{"compound": "CoCp2 adsorbed on bare α-quartz SiO2(0001), closed by siloxane bridges", "system": "coverage 0.70 per nm², intact", "method": "r2SCAN+rVV10", "q_ads (Bader, net) [e]": 0.01, "vacuum level shift upon adsorption [eV]": -0.02, "size of the Hirshfeld-partitioned spin moment on the adsorbed species [Bohr magnetons]": 0.98}